| crystal | symmetry | case | method | remark | result |
|---|---|---|---|---|---|
| m-HfO₂ | - | Sr-W pair (SrHf–WHf), charge -1, spin 1/2, about C1 symmetry, nucleus: O with 3 Hf at 2.08 to 2.37 Å, 1 W at 2.23 Å and 1 O at 2.33 Å, 2.23 Å from the atom with the most spin | DFT-HSE06 | - | ¹⁷O Fermi contact term -1.41 MHz; ¹⁷O anisotropic HFCC A_aniso (A∥ = A_iso + 2A_aniso) -3.13 MHz; ¹⁷O quadrupole coupling constant -2.08 MHz; asymmetry parameter η 0.88; N↑ − N↓ in the atom's Voronoi cell 0.024 electrons; net p-electron spin within the atom's projector augmented-wave sphere 0.004 electrons |
| alpha-Al₂O₃ | - | Ge-Mg pair (GeAl–MgAl), charge -1, spin 1/2, about C3 symmetry, nucleus: O with 3 Al at 1.82 to 1.94 Å and 1 Ge at 2.04 Å, 2.04 Å from the atom with the most spin, mean of 3 alike | r²SCAN on HSE06 geometries | this charge is never the stable one; in a test radical the isotropic part was over 25% off the all-electron value | ¹⁷O Fermi contact term -138 MHz; ¹⁷O anisotropic HFCC A_aniso (A∥ = A_iso + 2A_aniso) -19.8 MHz |
| rutile GeO₂ | P4₂/mnm, #136 | As-vacancy pair (AsGe–VGe), charge -2, spin 1/2, about C1 symmetry, nucleus: O with 2 Ge at 1.77 Å, 2.79 Å from the atom with the most spin | DD-PBE0 on HSE06 geometries | - | ¹⁷O Fermi contact term -7.50 MHz; ¹⁷O anisotropic HFCC A_aniso (A∥ = A_iso + 2A_aniso) -3.27 MHz; N↑ − N↓ in the atom's Voronoi cell 0.017 electrons |
| zircon (ZrSiO₄) | - | H in an interstitial position (Hᵢ), charge 0, spin 1/2, about C1 symmetry, nucleus: O with 1 Si at 1.61 Å and 2 Zr at 2.21 to 2.22 Å, 2.22 Å from the atom with the most spin | DFT-HSE06 | this charge is never the stable one | ¹⁷O Fermi contact term 5.78 MHz; ¹⁷O anisotropic HFCC A_aniso (A∥ = A_iso + 2A_aniso) -1.77 MHz; N↑ − N↓ in the atom's Voronoi cell 0.035 electrons; s-projected spin magnetization within the atom's PAW sphere -0.001 electrons; net p-electron spin within the atom's projector augmented-wave sphere 0.002 electrons |
| ordered Hf₀.₅Zr₀.₅O₂ | Pc, #7 | N-W pair (NO–WHf), polar orthorhombic phase, Hf and Zr in alternate (001) planes, charge 0, spin 1/2, on the O site with 2 Hf and 1 Zr at a mean 2.11 Å, about C1 symmetry, nucleus: O with 1 Hf at 2.02 Å and 2 Zr at 2.03 to 2.14 Å, 2.77 Å from the atom with the most spin | r²SCAN on HSE06 geometries | in a test radical the isotropic part was over 25% off the all-electron value | ¹⁷O Fermi contact term -22.5 MHz; ¹⁷O anisotropic HFCC A_aniso (A∥ = A_iso + 2A_aniso) -2.43 MHz |
| monoclinic Ga₂O₃ | - | Fe-Ge pair (FeGa–GeGa), charge 0, spin 2, on the Ga site with 4 O at a mean 1.84 Å and the Ga site with 6 O at a mean 2.00 Å, about C1 symmetry, nucleus: O with 1 Ge at 1.73 Å, 1 Ga at 1.97 Å and 1 Fe at 2.13 Å, 2.13 Å from the atom with the most spin | DFT-HSE06 | - | ¹⁷O Fermi contact term -11.7 MHz; ¹⁷O anisotropic HFCC A_aniso (A∥ = A_iso + 2A_aniso) -1.57 MHz; ¹⁷O quadrupole coupling constant -6.59 MHz; asymmetry parameter η 0.46; N↑ − N↓ in the atom's Voronoi cell 0.037 electrons; s-projected spin magnetization within the atom's PAW sphere 0.005 electrons |
| monoclinic ZrO₂ | P2₁/c, #14 | Co on the Zr site (CoZr), charge +2, spin 5/2, about C1 symmetry, nucleus: O with 1 Co at 1.92 Å and 3 Zr at 2.21 to 2.40 Å, 1.92 Å from the atom with the most spin | PBEsol on HSE06 geometries | a lower, rearranged state exists; the ground state is unsure; another electronic state than HSE06's | ¹⁷O Fermi contact term -2.37 MHz; ¹⁷O anisotropic HFCC A_aniso (A∥ = A_iso + 2A_aniso) 1.84 MHz; ¹⁷O quadrupole coupling constant -3.97 MHz; N↑ − N↓ in the atom's Voronoi cell 0.112 electrons |
| cubic Y₂O₃ | Ia-3, #206 | Si-H pair (Si_Y–Hᵢ), charge +1, spin 1/2, on the Y site with 6 O at a mean 2.28 Å, about C1 symmetry, nucleus: O with 1 Si at 1.67 Å and 3 Y at 2.36 to 2.54 Å, 1.67 Å from the atom with the most spin | DD-PBE0 on HSE06 geometries | this charge is never the stable one | ¹⁷O Fermi contact term -53.3 MHz; ¹⁷O anisotropic HFCC A_aniso (A∥ = A_iso + 2A_aniso) -10.4 MHz; ¹⁷O quadrupole coupling constant -3.08 MHz; N↑ − N↓ in the atom's Voronoi cell 0.065 electrons |
| alpha-quartz SiO2 | P3221 | Cd on Si's site, charge +2, spin 2, about C2 symmetry, nucleus: O with 2 Si at 1.59 to 1.64 Å, 2.48 Å from the atom with the most spin, mean of 2 alike | PBEsol on HSE06 geometries | a lower, rearranged state exists; the ground state is unsure | ¹⁷O Fermi contact term -0.20 MHz; ¹⁷O anisotropic HFCC A_aniso (A∥ = A_iso + 2A_aniso) -3.86 MHz; ¹⁷O quadrupole coupling constant -4.53 MHz; N↑ − N↓ in the atom's Voronoi cell 0.093 electrons |
| MgO | Fm-3m | B on Mg's site next to Ti on Mg's site, charge -1, spin 1, about Cs symmetry, nucleus: O with 1 B at 1.35 Å, 4 Mg at 2.02 to 2.26 Å and 1 Ti at 2.28 Å, 2.28 Å from the atom with the most spin | r²SCAN on HSE06 geometries | in a test radical the isotropic part was over 25% off the all-electron value | ¹⁷O Fermi contact term -16.6 MHz; ¹⁷O anisotropic HFCC A_aniso (A∥ = A_iso + 2A_aniso) 3.33 MHz |
| rutile TiO₂ | - | Mo on the Ti site (MoTi), charge 0, spin 1, about C2h symmetry, nucleus: O with 3 Ti at 1.94 to 1.97 Å, 5.44 Å from the atom with the most spin, mean of 2 alike | DFT-HSE06 | - | ¹⁷O Fermi contact term -0.99 MHz; ¹⁷O anisotropic HFCC A_aniso (A∥ = A_iso + 2A_aniso) 0.04 MHz; ¹⁷O quadrupole coupling constant 1.66 MHz; asymmetry parameter η 0.81; N↑ − N↓ in the atom's Voronoi cell 0.000 electrons; net p-electron spin within the atom's projector augmented-wave sphere -0.001 electrons |
| antiferrodistortive SrTiO₃ | - | vanadium on the Ti site, charge 0, spin 1/2, about C1 symmetry, nucleus: O with 1 V at 1.75 Å, 1 Ti at 2.19 Å and 2 Sr at 2.70 to 2.73 Å, 1.75 Å from the atom with the most spin | DFT-HSE06 | some of the distortion may be the host's own | ¹⁷O Fermi contact term 7.16 MHz; ¹⁷O anisotropic HFCC A_aniso (A∥ = A_iso + 2A_aniso) -1.87 MHz; ¹⁷O quadrupole coupling constant -0.72 MHz; asymmetry parameter η 0.08; N↑ − N↓ in the atom's Voronoi cell -0.048 electrons; s-projected spin magnetization within the atom's PAW sphere -0.001 electrons |